First-principles data

the gas-phase dissociation CHFBr⁻ → CHBr + F⁻ / ωB97M-V//ωB97X-D3(BJ) (remark: not checked against measurements; a ground state's spin is unsure) / dissociation energy D_0: 2.87 eV
the gas-phase dissociation RuCpH⁻ → RuCp + H⁻ / ωB97M-V//ωB97X-D3(BJ) (remark: not checked against measurements; a ground state's spin is unsure) / dissociation energy D_0: 2.95 eV
the gas-phase dissociation GeH3(NEtMe)⁺ → GeH2(NEtMe)⁺ + H / ωB97M-V//ωB97X-D3(BJ) (remark: not checked against measurements) / dissociation energy D_0: 2.09 eV
gas-phase dissociation AlMe2(StBu)⁻ → AlMe(StBu)⁻ + CH3 / ωB97M-V//ωB97X-D3(BJ) (remark: not checked against measurements) / dissociation energy D_0: 2.15 eV
gas-phase dissociation AlHPh⁺ → AlH⁺ + Ph / ωB97M-V//ωB97X-D3(BJ) (remark: not checked against measurements) / dissociation energy D_0: 4.15 eV
the gas-phase dissociation MoSF3⁻ → MoF3⁻ + S / ωB97M-V//ωB97X-D3(BJ) (remark: not checked against measurements; a ground state's spin is unsure) / dissociation energy D_0: 5.13 eV
gas-phase reaction Ga(SH)₃⁻ → Ga(SH)₂ + SH⁻ / ωB97M-V//ωB97X-D3(BJ) (remark: not checked against measurements) / dissociation energy D_0: 2.22 eV
gas-phase elimination of an atomic fluorine anion from GeF₂(OH)⁻ to leave GeF(OH) / ωB97M-V//ωB97X-D3(BJ) (remark: not checked against measurements) / dissociation energy D_0: 2.91 eV
gas-phase dissociation SiF3(OPh)⁺ → SiF2(OPh)⁺ + F / ωB97M-V//ωB97X-D3(BJ) (remark: not checked against measurements) / dissociation energy D_0: 6.07 eV
H loss from N₂H₂⁺ to give N₂H⁺ in the gas phase, parent molecule: diazene / ωB97M-V//ωB97X-D3(BJ) (remark: not checked against measurements) / dissociation energy D_0: 1.38 eV
gas-phase dissociation GeCl2(thf)⁻ (in loosely held pieces) → GeCl2⁻ + THF, thf: tetrahydrofuran / ωB97M-V//ωB97X-D3(BJ) (remark: not checked against measurements) / dissociation energy D_0: 0.35 eV
gas-phase dissociation HfF4(NHMe2)⁺ (in loosely held pieces) → HfF4⁺ + HNMe2 / ωB97M-V//ωB97X-D3(BJ) (remark: not checked against measurements) / dissociation energy D_0: 6.23 eV
gas-phase dissociation MoOCl(NEtMe)⁺ → MoOCl + NEtMe⁺ (rearranged) / ωB97M-V//ωB97X-D3(BJ) (remark: not checked against measurements) / dissociation energy D_0: 1.09 eV
gas-phase dissociation InMe3(NHMe2)⁺ → InMe2(NHMe2) + CH3⁺ / ωB97M-V//ωB97X-D3(BJ) (remark: not checked against measurements) / dissociation energy D_0: 5.21 eV
gas-phase dissociation RhH(chd)⁻ → Rh(chd) + H⁻, chd: 1,3-cyclohexadiene / ωB97M-V//ωB97X-D3(BJ) (remark: not checked against measurements) / dissociation energy D_0: 2.94 eV
gas-phase dissociation BH2(NHtBu)⁺ → BH2⁺ + NHtBu / ωB97M-V//ωB97X-D3(BJ) (remark: not checked against measurements) / dissociation energy D_0: 4.77 eV
F atom loss from gas-phase TeHF⁻ to give TeH⁻ / ωB97M-V//ωB97X-D3(BJ) (remark: not checked against measurements) / dissociation energy D_0: 2.56 eV
the gas-phase dissociation AsH(NH2)⁻ → AsH⁻ + NH2 / ωB97M-V//ωB97X-D3(BJ) (remark: not checked against measurements) / dissociation energy D_0: 2.49 eV
the gas-phase dissociation SiFI3⁺ → SiI3⁺ + F / ωB97M-V//ωB97X-D3(BJ) (remark: not checked against measurements) / dissociation energy D_0: 3.96 eV
gas-phase dissociation Sc(OMe)⁻ → Sc + OCH3⁻ / ωB97M-V//ωB97X-D3(BJ) (remark: not checked against measurements) / dissociation energy D_0: 3.31 eV
gas-phase dissociation InH(OH2)⁻ (in loosely held pieces) → In(OH2)⁻ (as loosely held pieces) + H / ωB97M-V//ωB97X-D3(BJ) (remark: not checked against measurements) / dissociation energy D_0: 2.58 eV
CH₃CH + F⁺ dissociation channel of isolated CH₃CHF⁺, parent molecule: 1-fluoroethyl radical / ωB97M-V//ωB97X-D3(BJ) (remark: not checked against measurements; a ground state's spin is unsure) / dissociation energy D_0: 14.91 eV
gas-phase dissociation HfCpH3⁻ → HfCpH2 + H⁻ / ωB97M-V//ωB97X-D3(BJ) (remark: not checked against measurements) / dissociation energy D_0: 2.96 eV
the gas-phase dissociation GaH(NMe2)2⁺ → Ga(NMe2)2⁺ + H / ωB97M-V//ωB97X-D3(BJ) (remark: not checked against measurements) / dissociation energy D_0: 2.23 eV